## BiPt5Co (P4/mmm, no. 123)
r2SCAN meta-GGA results
N(EF) including spin-orbit coupling: 0.61 per eV per atom

## La2PtIn3 (P63/mmc)
r2SCAN meta-GGA results
N(EF) including spin-orbit coupling: 0.49 per eV per atom

## ThRh2Si2 (I4/mmm)
r2SCAN meta-GGA results
N(EF) including spin-orbit coupling: 0.54 per eV per atom

## PtPd5Y6 (Cmmm, no. 65)
r2SCAN meta-GGA results
N(EF) including spin-orbit coupling: 0.57 per eV per atom

## SnNb3Se6 (P6322)
r2SCAN meta-GGA results
N(EF) including spin-orbit coupling: 0.35 per eV per atom

## Sn3Hf5S (P63/mcm, no. 193)
r2SCAN meta-GGA results
N(EF) including spin-orbit coupling: 0.32 per eV per atom

## Sn12Ag4Ca (Im-3, no. 204)
r2SCAN meta-GGA results
N(EF) including spin-orbit coupling: 0.42 per eV per atom

## IrRhY (Imma, no. 74)
r2SCAN meta-GGA results
N(EF) including spin-orbit coupling: 0.57 per eV per atom
cohesive energy including spin-orbit coupling: 6.08 eV atom⁻¹

## Al3Ir2NiZr2Hf (Amm2, no. 38)
r2SCAN meta-GGA results
N(EF) including spin-orbit coupling: 0.43 per eV per atom
cohesive energy including spin-orbit coupling: 5.94 eV atom⁻¹

## Au3Sr2P (Pmm2, no. 25)
r2SCAN meta-GGA results
N(EF) including spin-orbit coupling: 0.30 per eV per atom

## SnTiZr (I4/mmm, no. 139)
r2SCAN meta-GGA results
N(EF) including spin-orbit coupling: 0.52 per eV per atom

## Pt3RhBa2Sb4 (P-4m2, no. 115)
r2SCAN meta-GGA results
N(EF) including spin-orbit coupling: 0.57 per eV per atom

## Sn3AuLa2 (Fmmm, no. 69)
r2SCAN meta-GGA results
N(EF) including spin-orbit coupling: 0.39 per eV per atom

## AlAu6Cu2 (C2/m, no. 12)
r2SCAN meta-GGA results
N(EF) including spin-orbit coupling: 0.28 per eV per atom

## ZnIr2Si (Cmcm, no. 63)
r2SCAN meta-GGA results
N(EF) including spin-orbit coupling: 0.45 per eV per atom
cohesive energy including spin-orbit coupling: 5.15 eV atom⁻¹

## Nb2Rh3Pt3 (Pmmm)
r2SCAN meta-GGA results
N(EF) including spin-orbit coupling: 0.52 per eV per atom
cohesive energy including spin-orbit coupling: 6.15 eV atom⁻¹

## ordered LaIr2As1.5P0.5 (P-4m2, no. 115)
r2SCAN meta-GGA results
N(EF) including spin-orbit coupling: 0.45 per eV per atom

## Pa2AsON (P3m1, no. 156)
r2SCAN meta-GGA results
N(EF) including spin-orbit coupling: 0.41 per eV per atom

## CaAg4Bi (F-43m)
r2SCAN meta-GGA results
N(EF) including spin-orbit coupling: 0.41 per eV per atom

## BiPd4Ba2As3 (P-4m2, no. 115)
r2SCAN meta-GGA results
N(EF) including spin-orbit coupling: 0.53 per eV per atom

## Bi2La3Se (Immm, no. 71)
r2SCAN+rVV10 results
N(EF) including spin-orbit coupling: 0.37 per eV per atom

## Sn2La6CO (Fm-3m, no. 225)
r2SCAN meta-GGA results
N(EF) including spin-orbit coupling: 0.57 per eV per atom

## Rh2PtZnO6 (Cmmm, no. 65)
r2SCAN meta-GGA results
N(EF) including spin-orbit coupling: 0.53 per eV per atom
cohesive energy including spin-orbit coupling: 4.39 eV atom⁻¹

## CuPtBaSb2 (P4/nmm, no. 129)
r2SCAN meta-GGA results
N(EF) including spin-orbit coupling: 0.30 per eV per atom

## Pt7Ni2La2Ca (R-3m, no. 166)
r2SCAN meta-GGA results
N(EF) including spin-orbit coupling: 0.53 per eV per atom
cohesive energy including spin-orbit coupling: 5.42 eV atom⁻¹

## Sn5GaIn (P4/mmm, no. 123)
r2SCAN meta-GGA results
N(EF) including spin-orbit coupling: 0.49 per eV per atom

## ZrTaMn (Imma)
r2SCAN meta-GGA results
N(EF) including spin-orbit coupling: 0.61 per eV per atom
cohesive energy including spin-orbit coupling: 5.50 eV atom⁻¹

## CaTaIr (P4/nmm)
r2SCAN meta-GGA results
N(EF) including spin-orbit coupling: 0.70 per eV per atom
cohesive energy including spin-orbit coupling: 5.83 eV atom⁻¹

## PtPd2Fe2 (Immm, no. 71)
r2SCAN meta-GGA results
N(EF) including spin-orbit coupling: 0.63 per eV per atom

## LaMgPtAl (Cmc21)
r2SCAN meta-GGA results
N(EF) including spin-orbit coupling: 0.41 per eV per atom
cohesive energy including spin-orbit coupling: 4.44 eV atom⁻¹

## Ga2Ca6Sb (Immm, no. 71)
r2SCAN meta-GGA results
N(EF) including spin-orbit coupling: 0.46 per eV per atom

## ZnIrNi14 (Amm2, no. 38)
r2SCAN meta-GGA results
N(EF) including spin-orbit coupling: 1.13 per eV per atom
cohesive energy including spin-orbit coupling: 4.49 eV atom⁻¹